Simulation summary

the RhCl(CO) adsorbate on Rh(111) was studied in RPBE//rev-vdW-DF2 (remark: the same calculation in rev-vdW-DF2 missed its lab check), where its formation energy relative to Rh(s), CH4(g), H2O(g), HCl(g) and H2(g) equals 1.13 eV.